Simulation summary

the gas-phase addition MoO2(acac)2 + NH3 → Mo(NH2O)(acac)2(OH), acac: acetylacetonate
functional: PBE0-D3(BJ)//ωB97X-D3(BJ)
remark: not checked against measurements
molar reaction enthalpy ΔrH at T = 298 K: 156.0 kJ mol⁻¹